Relaxed structures from a DFT study of the reaction O-H* + O-InMe(dmp)* → (O)2In(dmp)* + CH4 (later ligand exchange; following O-H* + InMe2(dmp) → O-InMe(dmp)* + CH4; the grafted In is bonded to one O and one OH of the surface; dmp = 3-dimethylaminopropyl) on hydroxylated bixbyite In2O3(111), with 3.4 bridging OH per nm²

They can include metastable forms and reference structures, such as a clean host or a free molecule. Learned potentials proposed many of the starting structures, and made any amorphous part.

A slab (C5H22In49NO78), relaxed in r2SCAN+rVV10 with the first 49 atoms held:
155
Lattice="14.3236 0 0 -7.1618 12.4046 0 0 0 27.5" pbc="T T F"
H 4.276 0.312 6.001
H 11.913 3.546 6
H 5.291 8.563 6
H 0.086 6.326 6.257
H -1.729 9.163 6.256
H 1.632 9.319 6.257
O 4.125 0.157 6.938
O 12.12 3.493 6.937
O 5.232 8.755 6.94
O -0.043 6.332 7.211
O 1.694 9.202 7.21
O -1.659 9.272 7.21
O 3.449 5.996 7.621
O -3.697 6.417 7.621
O 0.241 12.394 7.621
O 8.838 3.029 7.812
O 5.363 3.233 7.812
O 7.277 6.14 7.812
O 10.528 0.131 7.859
O 2.008 3.218 7.858
O 8.942 9.053 7.859
In -1.904 5.331 8.169
In 3.492 8.091 8.17
In -1.595 11.385 8.169
In 3.666 1.933 8.328
In 7.031 1.986 8.265
In 10.812 2.209 8.328
In 9.084 5.096 8.264
In 5.364 5.319 8.264
In 7 8.26 8.328
In -0.003 8.269 8.389
In 1.7 5.216 8.525
In -3.497 8.32 8.525
In 1.79 11.269 8.525
In 0.347 2.245 8.673
In -5.394 10.978 8.673
In 5.04 11.583 8.672
O 1.87 0.644 8.817
O 12.826 1.298 8.816
O 6.782 10.46 8.818
O -0.257 4.351 9.133
O 3.517 10.007 9.134
O -3.268 10.448 9.133
O 5.279 0.783 9.196
O 11.002 4.181 9.196
O 5.197 7.437 9.195
O -1.653 7.294 9.305
O 1.667 7.327 9.305
O -0.021 10.185 9.306
O 7.339 2.233 10.335
O 5.464 4.932 10.328
O 8.737 5.195 10.351
O 10.547 1.838 10.547
O 3.485 2.352 10.521
O 7.452 8.196 10.515
O 1.943 4.894 10.684
O -3.908 8.284 10.703
O 1.949 11.645 10.712
O 0.322 2.035 10.836
O -5.549 11.146 10.832
O 5.23 11.648 10.837
In 12.565 1.369 11.109
In 6.872 10.175 11.128
In 2.07 0.868 11.159
In 5.409 1.323 11.175
In 10.512 4.044 11.219
In 5.572 7.062 11.205
In 0.012 4.155 11.308
In -3.598 10.337 11.322
In 3.546 10.304 11.319
In 7.177 4.12 11.371
In 8.781 1.178 11.529
In 3.814 4.226 11.463
In 1.79 6.941 11.469
In 8.901 6.993 11.495
In -2.065 7.394 11.459
In 0.268 10.464 11.464
O -0.292 6.272 11.768
O 1.853 9.023 11.831
O -1.622 9.55 11.79
O -1.912 3.413 11.931
O 5.162 9.029 11.908
O -3.228 12.387 11.936
O 6.875 0.075 12.08
O 10.826 5.933 12.147
O 3.769 6.398 12.11
O 5.613 3.041 12.388
O 8.902 3.234 12.401
O 7.009 6.019 12.383
O 12.762 0.989 13.189
O 7.201 10.422 13.196
O 1.703 0.943 13.309
O 0.309 3.982 13.475
O 3.321 4.052 13.469
O 9.024 7.515 13.501
O -3.906 10.259 13.544
O 3.53 10.655 13.493
O 9.101 0.701 13.677
O 1.497 6.977 13.818
O -1.859 7.634 13.797
O 0.33 10.28 13.839
In -0.344 6.042 13.943
In -1.809 9.691 13.963
In -1.599 3.061 14.12
In 2.074 9.083 14.094
In 5.377 9.453 14.064
In -3.668 12.378 14.085
In 7.131 0.078 14.183
In -7.109 12.338 14.169
In 11.083 0.206 14.256
In 3.521 6.047 14.302
In 10.654 6.35 14.345
In 1.877 2.93 14.517
In 8.984 2.938 14.486
In 5.213 3.188 14.453
In 7.282 6.303 14.459
In 8.72 9.326 14.549
O 3.856 8.104 14.681
O -1.992 5.063 14.768
O -1.831 11.619 14.824
O 7.037 2.119 14.889
O 10.938 2.244 14.937
O 8.955 5.03 14.88
O 5.48 5.229 14.903
O 3.686 1.841 15.057
O 6.874 8.285 15.062
O 5.48 11.484 15.222
O 0.038 1.958 15.329
O 2.221 4.802 15.732
O -4.055 8.097 15.707
O -5.993 11.132 15.651
H -0.216 8.228 16.125
H -0.082 1.634 16.269
H 3.88 10.381 16.326
H 0.035 10.558 16.442
H 1.131 7.129 16.51
H 2.502 4.695 16.646
N 1.619 9.177 16.56
H -4.091 7.992 16.662
H 1.632 11.284 16.721
C 0.659 8.08 16.765
H 3.268 7.987 17.012
C 0.984 10.439 16.965
In 6.658 11.053 16.964
H 5.544 8.64 17.296
C 2.82 8.901 17.402
C 3.855 10.019 17.356
O -0.286 0.606 17.612
H 0.317 8.044 17.807
C 5.263 9.578 17.78
H 0.794 10.453 18.046
H 3.534 10.866 17.97
H 0.485 0.724 18.173
H 2.482 8.72 18.434
H 5.354 9.465 18.861

A slab (C5H22In49NO78), relaxed in r2SCAN+rVV10 with the first 49 atoms held:
155
Lattice="14.3236 0 0 -7.1618 12.4046 0 0 0 27.5" pbc="T T F"
H 4.276 0.312 6.001
H 11.913 3.546 6
H 5.291 8.563 6
H 0.086 6.326 6.257
H -1.729 9.163 6.256
H 1.632 9.319 6.257
O 4.125 0.157 6.938
O 12.12 3.493 6.937
O 5.232 8.755 6.94
O -0.043 6.332 7.211
O 1.694 9.202 7.21
O -1.659 9.272 7.21
O 3.449 5.996 7.622
O -3.696 6.416 7.621
O 0.241 12.394 7.621
O 8.838 3.029 7.812
O 5.363 3.233 7.812
O 7.277 6.14 7.812
O 10.528 0.13 7.859
O 2.008 3.218 7.858
O 8.942 9.052 7.859
In -1.904 5.331 8.169
In 3.492 8.091 8.17
In -1.595 11.385 8.169
In 3.666 1.933 8.328
In 7.031 1.986 8.265
In 10.812 2.209 8.328
In 9.084 5.096 8.264
In 5.364 5.319 8.264
In 7 8.26 8.328
In -0.003 8.269 8.389
In 1.7 5.216 8.525
In -3.497 8.32 8.525
In 1.79 11.269 8.525
In 0.347 2.245 8.673
In -5.394 10.978 8.673
In 5.04 11.583 8.672
O 1.87 0.644 8.817
O 12.826 1.298 8.816
O 6.782 10.46 8.818
O -0.257 4.351 9.133
O 3.517 10.007 9.134
O -3.268 10.448 9.133
O 5.279 0.783 9.196
O 11.002 4.181 9.196
O 5.198 7.437 9.195
O -1.653 7.294 9.305
O 1.667 7.327 9.305
O -0.021 10.185 9.306
O 7.339 2.234 10.335
O 5.464 4.932 10.328
O 8.738 5.196 10.351
O 10.547 1.838 10.547
O 3.485 2.353 10.522
O 7.452 8.195 10.514
O 1.943 4.894 10.684
O -3.907 8.284 10.703
O 1.949 11.645 10.711
O 0.322 2.035 10.835
O -5.548 11.146 10.831
O 5.23 11.648 10.837
In 12.565 1.369 11.107
In 6.873 10.175 11.128
In 2.07 0.868 11.159
In 5.409 1.323 11.175
In 10.512 4.045 11.219
In 5.573 7.062 11.205
In 0.012 4.155 11.309
In -3.598 10.337 11.323
In 3.545 10.303 11.318
In 7.178 4.121 11.371
In 8.781 1.178 11.528
In 3.814 4.227 11.463
In 1.789 6.941 11.469
In 8.901 6.993 11.496
In -2.065 7.394 11.459
In 0.267 10.464 11.465
O -0.293 6.271 11.769
O 1.851 9.022 11.829
O -1.623 9.549 11.793
O -1.913 3.413 11.931
O 5.163 9.03 11.908
O -3.227 12.386 11.934
O 6.876 0.076 12.08
O 10.827 5.934 12.149
O 3.769 6.4 12.11
O 5.615 3.042 12.387
O 8.904 3.234 12.401
O 7.01 6.02 12.383
O 12.761 0.991 13.189
O 7.207 10.42 13.194
O 1.703 0.94 13.308
O 0.309 3.982 13.475
O 3.32 4.055 13.469
O 9.024 7.516 13.503
O -3.909 10.262 13.548
O 3.522 10.653 13.487
O 9.103 0.704 13.677
O 1.496 6.977 13.819
O -1.859 7.633 13.802
O 0.33 10.28 13.839
In -0.344 6.041 13.944
In -1.81 9.691 13.966
In -1.597 3.059 14.119
In 2.072 9.082 14.092
In 5.376 9.453 14.065
In -3.664 12.381 14.084
In 7.132 0.078 14.183
In -7.111 12.338 14.165
In 11.083 0.201 14.252
In 3.521 6.047 14.303
In 10.653 6.351 14.346
In 1.881 2.93 14.521
In 8.989 2.937 14.486
In 5.217 3.191 14.453
In 7.284 6.304 14.46
In 8.716 9.33 14.55
O 3.854 8.105 14.683
O -1.992 5.06 14.77
O -1.829 11.619 14.823
O 7.042 2.12 14.889
O 10.942 2.238 14.949
O 8.958 5.029 14.882
O 5.482 5.231 14.903
O 3.693 1.843 15.047
O 6.873 8.285 15.064
O 5.475 11.466 15.207
O 0.047 1.956 15.328
O 2.222 4.801 15.733
O -4.061 8.101 15.707
O -6.008 11.139 15.657
H -0.214 8.226 16.139
H -0.061 1.641 16.272
H 3.882 10.391 16.332
H 0.032 10.555 16.444
H 1.139 7.129 16.511
H 2.501 4.688 16.647
N 1.621 9.179 16.564
H -4.085 8.01 16.664
H 1.627 11.286 16.72
C 0.667 8.078 16.772
H 3.275 7.997 17.015
C 0.982 10.44 16.967
In 6.662 11.061 16.966
H 5.545 8.656 17.317
C 2.823 8.908 17.406
C 3.853 10.03 17.362
O -0.233 0.609 17.598
H 0.333 8.039 17.817
C 5.262 9.597 17.794
H 0.792 10.456 18.049
H 3.524 10.876 17.973
H 13.451 0.906 18.251
H 2.486 8.724 18.438
H 5.348 9.488 18.875

A slab (C5H22In49NO78), relaxed in r2SCAN+rVV10 with the first 49 atoms held:
155
Lattice="14.3236 0 0 -7.1618 12.4046 0 0 0 27.5" pbc="T T F"
H 4.276 0.312 6.001
H 11.913 3.546 6
H 5.291 8.563 6
H 0.087 6.326 6.257
H -1.729 9.163 6.256
H 1.632 9.319 6.257
O 4.125 0.157 6.938
O 12.12 3.493 6.937
O 5.232 8.755 6.94
O -0.043 6.332 7.211
O 1.694 9.202 7.211
O -1.659 9.272 7.21
O 3.449 5.996 7.622
O -3.696 6.417 7.621
O 0.241 12.394 7.621
O 8.838 3.029 7.812
O 5.363 3.233 7.812
O 7.277 6.14 7.812
O 10.528 0.131 7.859
O 2.008 3.218 7.858
O 8.942 9.053 7.859
In -1.904 5.331 8.169
In 3.492 8.091 8.17
In -1.595 11.385 8.169
In 3.666 1.933 8.328
In 7.031 1.987 8.265
In 10.812 2.209 8.328
In 9.084 5.096 8.265
In 5.364 5.319 8.264
In 7 8.26 8.328
In -0.003 8.269 8.389
In 1.7 5.216 8.525
In -3.497 8.32 8.525
In 1.79 11.269 8.525
In 0.347 2.245 8.673
In -5.394 10.978 8.673
In 5.04 11.583 8.672
O 1.87 0.644 8.817
O 12.826 1.298 8.816
O 6.782 10.46 8.818
O -0.257 4.351 9.133
O 3.517 10.007 9.134
O -3.268 10.448 9.133
O 5.279 0.783 9.196
O 11.002 4.181 9.196
O 5.198 7.437 9.195
O -1.653 7.294 9.305
O 1.667 7.327 9.305
O -0.021 10.185 9.306
O 7.329 2.25 10.333
O 5.461 4.945 10.332
O 8.725 5.225 10.341
O 10.561 1.848 10.533
O 3.481 2.342 10.531
O 7.446 8.199 10.516
O 1.939 4.874 10.688
O -3.91 8.286 10.711
O 1.945 11.657 10.678
O -5.54 11.14 10.837
O 5.248 11.648 10.837
O 0.296 2.009 10.858
In 6.879 10.177 11.119
In 2.06 0.865 11.188
In 5.441 1.298 11.2
In 12.538 1.334 11.198
In 10.513 4.057 11.215
In 5.558 7.061 11.202
In 0.001 4.124 11.316
In -3.566 10.348 11.306
In 3.548 10.342 11.288
In 7.176 4.143 11.378
In 1.773 6.917 11.442
In 8.78 1.204 11.489
In 3.82 4.212 11.461
In 8.892 7.001 11.496
In -2.061 7.397 11.464
In 0.261 10.502 11.452
O 1.862 9.015 11.747
O -0.305 6.238 11.77
O -1.603 9.538 11.775
O 5.149 9.026 11.896
O -3.233 12.398 11.932
O -1.932 3.383 11.97
O 3.753 6.408 12.118
O 6.896 0.065 12.15
O 10.807 5.954 12.166
O 5.615 3.054 12.381
O 8.902 3.334 12.39
O 6.984 6.048 12.411
O 7.18 10.403 13.194
O 12.691 0.915 13.337
O 1.684 0.911 13.364
O 3.537 10.668 13.438
O 9.191 0.843 13.492
O 0.294 3.936 13.486
O 3.348 4.059 13.473
O 8.935 7.518 13.528
O -3.832 10.259 13.506
O 1.486 6.97 13.802
O -1.852 7.623 13.798
O 0.376 10.206 13.804
In -0.349 6.013 13.947
In 2.1 9.074 13.915
In 5.324 9.489 14.014
In -1.741 9.693 13.96
In -1.653 3.015 14.141
In -3.592 12.384 14.088
In 7.378 0.011 14.339
In 3.487 6.043 14.298
In 7.169 12.293 14.269
In 10.656 6.34 14.354
In 10.903 0.121 14.524
In 1.906 2.904 14.477
In 9.013 2.941 14.462
In 5.274 3.19 14.454
In 7.296 6.332 14.49
In 8.805 9.377 14.452
O 3.805 8.137 14.714
O -1.996 5.037 14.775
O -1.738 11.624 14.785
O 7.086 2.137 14.897
O 8.96 5.057 14.904
O 5.486 5.283 14.92
O 3.723 1.854 15.042
O 10.927 2.242 15.078
O 6.882 8.469 15.273
O 0.052 1.95 15.404
O 5.469 11.267 15.395
O -5.926 11.11 15.594
O 2.197 4.782 15.7
O -4.08 8.081 15.672
O 1.947 11.875 15.727
H -0.052 1.928 16.362
H 2.392 4.742 16.64
H 4.664 7.354 16.636
H -3.905 8.102 16.616
In 6.764 10.188 16.732
H 1.88 12.123 16.654
H 3.458 9.35 16.765
C 4.984 7.449 17.67
H 5.964 6.986 17.777
C 3.762 9.51 17.799
N 5.065 8.872 18.011
H 3.83 10.583 17.976
H 4.272 6.93 18.33
H 3.003 9.083 18.472
C 7.245 10.766 18.774
H 7.49 11.828 18.753
H 8.145 10.227 19.081
C 5.525 9.041 19.399
H 5.267 11.18 19.539
H 6.331 8.32 19.561
C 6.064 10.443 19.674
H 4.709 8.785 20.091
H 6.338 10.486 20.734

A slab (C5H22In49NO78), relaxed in r2SCAN+rVV10 with the first 49 atoms held:
155
Lattice="14.3236 0 0 -7.1618 12.4046 0 0 0 27.5" pbc="T T F"
H 4.276 0.312 6.001
H 11.913 3.546 6
H 5.291 8.563 6
H 0.086 6.326 6.257
H -1.729 9.163 6.256
H 1.632 9.319 6.257
O 4.125 0.157 6.938
O 12.12 3.493 6.937
O 5.232 8.755 6.94
O -0.043 6.332 7.211
O 1.694 9.202 7.21
O -1.659 9.272 7.21
O 3.449 5.996 7.621
O -3.697 6.417 7.621
O 0.241 12.394 7.621
O 8.838 3.029 7.812
O 5.363 3.233 7.812
O 7.277 6.14 7.812
O 10.528 0.131 7.859
O 2.008 3.218 7.858
O 8.942 9.053 7.859
In -1.904 5.331 8.169
In 3.492 8.091 8.17
In -1.595 11.385 8.169
In 3.666 1.933 8.328
In 7.031 1.986 8.265
In 10.812 2.209 8.328
In 9.084 5.096 8.264
In 5.364 5.319 8.264
In 7 8.26 8.328
In -0.003 8.269 8.389
In 1.7 5.216 8.525
In -3.497 8.32 8.525
In 1.79 11.269 8.525
In 0.347 2.245 8.673
In -5.394 10.978 8.673
In 5.04 11.583 8.672
O 1.87 0.644 8.817
O 12.826 1.298 8.816
O 6.782 10.46 8.818
O -0.257 4.351 9.133
O 3.517 10.007 9.134
O -3.268 10.448 9.133
O 5.279 0.783 9.196
O 11.002 4.181 9.196
O 5.197 7.437 9.195
O -1.653 7.294 9.305
O 1.667 7.327 9.305
O -0.021 10.185 9.306
O 7.321 2.248 10.324
O 5.456 4.933 10.325
O 8.731 5.203 10.342
O 10.553 1.846 10.522
O 3.474 2.328 10.524
O 7.455 8.227 10.537
O 1.946 4.892 10.674
O -3.901 8.288 10.694
O 1.971 11.627 10.708
O 0.321 2.054 10.825
O -5.573 11.13 10.859
O 5.216 11.64 10.864
In 12.579 1.4 11.066
In 2.048 0.866 11.207
In 5.403 1.282 11.202
In 10.523 4.062 11.221
In 5.577 7.034 11.194
In 6.876 10.211 11.209
In 0.004 4.171 11.308
In 3.55 10.226 11.283
In -3.585 10.335 11.32
In 8.759 1.196 11.444
In 7.17 4.122 11.374
In 3.806 4.2 11.461
In 1.791 6.921 11.463
In 8.905 6.995 11.472
In -2.056 7.412 11.452
In 0.281 10.487 11.483
O -0.292 6.298 11.761
O 1.853 8.998 11.829
O -1.596 9.547 11.795
O 5.212 9.001 11.915
O -3.247 12.366 11.948
O -1.919 3.421 11.958
O 6.899 0.081 12.136
O 10.842 5.954 12.139
O 3.769 6.389 12.123
O 5.595 3.04 12.359
O 8.913 3.29 12.395
O 7.008 6.015 12.382
O 12.754 1.031 13.134
O 1.646 0.891 13.317
O 0.333 4.055 13.437
O 7.068 10.541 13.425
O 9.196 0.802 13.473
O 3.292 4.001 13.461
O 9.015 7.482 13.482
O -3.897 10.185 13.503
O 3.588 10.508 13.471
O 1.491 6.948 13.843
O -1.857 7.645 13.839
O 0.398 10.29 13.845
In 11.067 0.107 13.859
In -0.367 6.045 13.937
In -1.766 9.715 13.963
In 2.062 9.004 14.105
In 5.379 9.298 14.068
In -3.721 12.333 14.122
In -1.508 3.046 14.174
In 7.282 0.063 14.312
In 3.499 5.976 14.313
In 10.656 6.347 14.333
In 14.26 0.091 14.433
In 5.173 3.145 14.427
In 1.821 2.882 14.533
In 8.968 2.921 14.467
In 7.29 6.246 14.459
In 8.734 9.3 14.498
O 3.86 8.033 14.72
O 7.027 2.158 14.831
O -2.016 5.034 14.763
O -1.808 11.629 14.789
O 8.98 5.01 14.905
O 5.48 5.194 14.888
O 3.666 1.811 15.069
O 6.927 8.254 15.068
O 10.92 2.213 15.188
O 0.008 2.023 15.325
O -5.522 11.367 15.464
O 5.136 11.981 15.487
O 2.242 4.761 15.738
O -4.118 8.102 15.726
O 8.736 0.34 16.116
H 2.788 10.869 16.147
H -0.296 8.831 16.443
H -5.435 11.465 16.418
H 0.211 10.535 16.514
H 2.537 4.647 16.646
N 1.773 9.116 16.564
In 10.951 0.745 16.687
H 8.173 0.879 16.686
H -4.288 7.924 16.655
H 1.363 7.063 16.788
H 3.064 7.517 16.949
C 0.407 9.536 16.897
H 3.772 9.611 16.871
C 2.808 10.118 16.937
C 2.046 7.814 17.19
H 0.233 9.526 17.98
H 1.917 7.865 18.278
C 2.655 10.84 18.278
H 1.661 11.283 18.333
C 3.698 11.945 18.495
H 4.71 11.545 18.578
H 2.738 10.12 19.102
H 10.64 0.126 19.385
